DFT-r2SCAN run on Ta8ON11 (Pm), no spin finished: mean atomic volume = 10.0 Å³/atom
an optimally tuned hybrid (PBE-based) run on AuScW2O8 (P2/c) finished: tuned short-range Fock exchange fraction α = 33.1 %, quadratic spread of the Wannier function used to tune the functional = 1.35 Å²
r2SCAN+rVV10 run on Bi3SeBr7 (P3m1) finished: magnetization M = 0.00 μ_B/atom
DFT-r2SCAN run on LuCaF5 (C2/c) finished: magnetization M = 0.00 μ_B/atom